Calculated properties

crystal, system, theory, remark, log10 of the ratio of the uptake rate on W(110) to that on SiO2 at 150 °C, log10 of the ratio of the uptake rate on W(110) to that on SiO2 at 250 °C, log10 of the ratio of the uptake rate on W(110) to that on SiO2 at 350 °C
pristine W(110) compared to a-SiO2 with a surface OH density of 4.1 per nm², "initial uptake of trichloro(cyclopentadienyl)hafnium after the inhibitor aniline (100 Pa; a full layer wherever it stays), at 10 Pa precursor", transition-state theory on r2SCAN+rVV10 (no better than guessing on published processes), "this method missed its lab check on sticking probabilities; first steps on ideal surfaces, not a film's selectivity; one patch of a glass that a learned potential made; the slab has a lower form; this approach missed its lab check on selectivity; uptake on SiO2 may be too low; uptake on W(110) may be too high", 1.2, 2.1, 2.3